DFT results

Q: What does optB86b-vdW give for a two-dimensional (2D) nanosheet of NbW2S3Te3 (Cm) (2 layers) (remark: doubtful)?
A: The electron work function is 5.1 eV.

Task: estimate the r2SCAN result for In3Ga2Sn2 (C2/m).
Answer: smallest interatomic separation 2.668 angstrom

Q: What does r²SCAN+SOC give for Si on the Al site (Si_Al) (next to 9 Al and 3 Mo) in MoAl5 (R-3c) (1 in 40)?
A: The D(E) averaged from about 0.4 eV below to about 0.4 eV above E_F is 0.268 states/eV per atom.

Task: estimate the DD-r²SCANH result for Lu substituting for Ca in Na3Ca3AlSb4 (P63mc) (1 in 12) (remark: doubtful).
Answer: M_tot per cell 1 μ_B

Q: What does AM05 give for Cl on the Te site (Cl_Te) in MgHgTe2 (I-42d) (1 in 20)?
A: The calculated widest gap in the density of states around E_F is 0.822 eV and the calculated E_gap (HOMO-LUMO) is 0.000 eV.

Q: What does r²SCAN+rVV10 give for the (100) surface of Sr2In2O5 (C2/m) (9.6 Å film)?
A: The surface energy is 0.8 J/m^2.

Task: estimate the r2SCAN result for P on the Se site (P_Se) in Rb2Cd2OSe2 (C2/m) (1 in 8).
Answer: M_tot per cell 1 μ_B and largest local spin magnetic moment μ_spin 0.434 μ_B

Task: estimate the PBEsol result for La3Pt4Zn4 (Immm).
Answer: mean atomic volume 20 Å³/atom